layered Ruddlesden-Popper perovskite Ca$_{5}$Hf$_{4}$O$_{13}$, cell and ions fully relaxed at 0 GPa, Cmc2₁, Ruddlesden-Popper prototype axes ordered a ≤ b; r²SCAN+rVV10 (remark: not checked against measurements); polar displacement parallel to a averaged over hafnium sites: 0.019 angstrom; mean Hf polar displacement ⟨u$_{b}$⟩: 0.019 angstrom; site-averaged Hf polar displacement δ$_{c}$: 0.000 angstrom; P$_{ionic}$ from formal oxidation states: 7.6 μC cm⁻²